DFT results

Task: estimate the DFT (LDA) result for rutile TiO2 with 2 Al for Ti and 1 O vacancy in 16 formula units (lowest arrangement found, (001) film at -1% biaxial strain, space group Fmm2, the ideal rutile cell's axes a ≤ b) (remark: not checked against measurements; the rutile cell can't hold a distortion that may lower it; functionals disagree on whether it's polar; the cell is polar, so this may be a frozen ferroelectric's response; undoped rutile TiO2 comes out much too soft; includes local shifts around the defects).
Answer: ionic polarization from formal charges 7.7 μC/cm²

Q: What does r²SCAN+rVV10 give for Hf-substituted perovskite SrTiO₃ (1 Hf on Ti sites per 4 formula units) ((001) thin film with in-plane lattice fixed to that of LaNiO₃, P4 symmetry, pseudocubic notation with a ≤ b) (remark: not checked against measurements; for one orientation of the dopants; the cell is polar, so this may be a frozen ferroelectric's response; omits the quantum motion that keeps real SrTiO3 non-polar; includes local shifts around the defects)?
A: The ionic polarization from formal charges is 14.5 μC/cm².

Task: estimate the DFT (PBEsol) result for Zr-substituted anatase TiO₂ (1 Zr on Ti sites per 8 formula units) ((001) film at +2% biaxial strain, space group P2, the ideal anatase cell's axes a ≤ b) (remark: not checked against measurements; the cell is polar, so this may be a frozen ferroelectric's response; includes local shifts around the defects).
Answer: ionic polarization from formal charges 2.4 μC/cm²

Task: estimate the DFT (PBEsol) result for rutile TiO2 with 1 Sn for Ti in 8 formula units ((110) film clamped to the lattice of SnO2, space group Cm, the ideal rutile cell's axes a ≤ b) (remark: not checked against measurements; the cell is polar, so this may be a frozen ferroelectric's response; undoped rutile TiO2 comes out much too soft; includes local shifts around the defects).
Answer: ionic polarization from formal charges 28.5 μC/cm²

Q: What does DFT (PBEsol) give for rutile TiO2 with 2 Si for Ti in 8 formula units (one quasi-random cell, stress-free, space group Cm, the ideal rutile cell's axes a ≤ b) (remark: not checked against measurements; the cell is polar, so this may be a frozen ferroelectric's response; undoped rutile TiO2 comes out much too soft; includes local shifts around the defects)?
A: The ionic polarization from formal charges is 2.9 μC/cm².

Q: What does DFT (PBEsol) give for Ba-substituted perovskite SrTiO₃ (1 Ba on Sr sites per 4 formula units) (epitaxial (110) film, misfit strain 0%, Pm symmetry, a ≤ b in pseudocubic notation) (remark: not checked against measurements; for one orientation of the dopants; the cell is polar, so this may be a frozen ferroelectric's response; omits the quantum motion that keeps real SrTiO3 non-polar; includes local shifts around the defects)?
A: The ionic polarization from formal charges is 16.5 μC/cm².

Task: estimate the r²SCAN+rVV10 result for r-TiO₂ (rutile phase) ((100) film at +0.5% biaxial strain, space group Pnnm, the ideal rutile cell's axes) (remark: not checked against measurements; undoped rutile TiO2 comes out much too soft).
Answer: ionic polarization from formal charges 0.0 μC/cm²

Q: What does DFT (LDA) give for perovskite SrTiO₃ with 1 Y substituting for Ti and 1 H interstitial per 8 formula units (lowest-energy config. found, stress = 0, SG P1, pseudocubic a ≤ b ≤ c) (remark: not checked against measurements; the cell is polar, so this may be a frozen ferroelectric's response; omits the quantum motion that keeps real SrTiO3 non-polar; includes local shifts around the defects)?
A: The ionic polarization from formal charges is 19.9 μC/cm².